Task: estimate the HSE result for CrPd3S4 in No. 84.
Answer: computed bandgap energy 1.37 eV